Calculated properties

Crystal & Space group & Case & Theory & Calculated largest E_g near the Fermi energy [eV] & Calculated E_LUMO − E_HOMO [eV] \\
\hline
AlIn₈As₉ & R3m & far pair & r2SCAN+D4 & 0.439 & 0.439 \\